Calculated properties

r²SCAN+rVV10 predicts that monoclinic (P21/c) Hf₀.₅Zr₀.₅O₂ with Nb on 6.25% of cation sites and N on 3.12% of anion sites (stress-free, one quasi-random Hf15Zr15Nb2O62N2 cell) has a mean Bader charge on Nb atoms of 2.78 e, a mean Bader charge on Hf atoms of 2.72 e, a mean Bader charge on Zr atoms of 2.67 e, a mean Bader charge on O atoms of -1.34 e and a mean Bader charge on N atoms of -1.61 e. r²SCAN+rVV10 gives monoclinic (P21/c) Hf₀.₅Zr₀.₅O₂ with Nb on 12.5% of cation sites and N on 6.25% of anion sites (stress-free, one quasi-random Hf14Zr14Nb4O60N4 cell) a mean Bader charge on Nb atoms of 2.76 e, a mean Bader charge on Hf atoms of 2.71 e, a mean Bader charge on Zr atoms of 2.67 e, a mean Bader charge on O atoms of -1.34 e and a mean Bader charge on N atoms of -1.57 e.